crystal & case & functional & remark & log10 of an upper bound on the high-pressure rate constant in s⁻¹ (200 °C) & log10 of an upper bound on the high-pressure rate constant in s⁻¹ (300 °C) & log10 of an upper bound on the high-pressure rate constant in s⁻¹ (400 °C) \\
\hline
gas-phase reaction Mn(nacnac)2 → Mn(nacnac) + nacnac & nacnac: N,N'-dimethyl-2,4-pentanediiminato & a collision-limit estimate on ωB97M(2)//PBE0-D3(BJ) & not checked against measurements & -24.1 & -16.3 & -10.8 \\
the gas-phase reaction Hf(nPr)Cl3 → HfCl3 + nPr & - & a collision-limit estimate on r2SCAN-D4//PBE0-D3(BJ) & not checked against measurements & -12.2 & -6.7 & -2.8 \\